{"compound": "HoGa2", "space_group": "P6/mmm, No. 191", "system": "(0001) surface plane", "method": "r2SCAN meta-GGA", "surface energy γ [J m-2]": 1.64}
{"compound": "Rh3Ir", "space_group": "Pm-3m, No. 221", "system": "(110) surface plane", "method": "r2SCAN meta-GGA", "surface energy γ [J m-2]": 2.78}
{"compound": "Cu3TaSe2S2", "space_group": "Cmm2", "system": "(001) surface", "method": "r2SCAN meta-GGA", "surface energy γ [J m-2]": 0.48}
{"compound": "La2Pd4Al3", "space_group": "Cmce, No. 64", "system": "(101) surface plane", "method": "r2SCAN meta-GGA", "surface energy γ [J m-2]": 1.15}
{"compound": "Ni3RhSi4", "space_group": "P21/m", "system": "(001) surface, no spin", "method": "RPBE", "surface energy γ [J m-2]": 1.56}
{"compound": "Ba5Ag2Au2", "space_group": "Cmce, No. 64", "system": "(310) surface plane", "method": "r2SCAN meta-GGA", "surface energy γ [J m-2]": 0.45}
{"compound": "V5Ga2C3", "space_group": "R-3m", "system": "(10-11) surface", "method": "GGA-PBEsol", "surface energy γ [J m-2]": 2.49}
{"compound": "ordered AuIn0.5Ga0.5O2", "space_group": "P-3m1, No. 164", "system": "(10-10) surface plane", "method": "r2SCAN meta-GGA", "surface energy γ [J m-2]": 0.67}
{"compound": "ordered CdTe0.5S0.5", "space_group": "Pna21, No. 33", "system": "(110) surface plane", "method": "r²SCAN+rVV10", "surface energy γ [J m-2]": 0.41}
{"compound": "Zr4Sn2CN", "space_group": "Pmma, No. 51", "system": "(011) surface plane", "method": "r2SCAN meta-GGA", "surface energy γ [J m-2]": 1.41}
{"compound": "Ti4Rh3", "space_group": "I4/mmm, No. 139", "system": "(105) surface plane", "method": "r2SCAN meta-GGA", "surface energy γ [J m-2]": 1.98}
{"compound": "Zn2HfO4", "space_group": "P4122", "system": "(110) surface", "method": "r2SCAN meta-GGA", "surface energy γ [J m-2]": 1.16}
{"compound": "LiPt", "space_group": "P-6m2, No. 187", "system": "(10-10) surface plane", "method": "r2SCAN meta-GGA", "surface energy γ [J m-2]": 1.39}
{"compound": "Au2AlBO4", "space_group": "I-4", "system": "(114) surface", "method": "r2SCAN meta-GGA", "remark": "perhaps lowered by a distortion", "surface energy γ [J m-2]": 0.36}
{"compound": "Ga2AlAsTe3", "space_group": "P1", "system": "(101) surface", "method": "r2SCAN meta-GGA", "surface energy γ [J m-2]": 0.38}
{"compound": "ordered Mg0.4Hg0.2Zn0.4Se", "space_group": "I-4m2, No. 119", "system": "(001) surface plane", "method": "r²SCAN+rVV10", "surface energy γ [J m-2]": 0.34}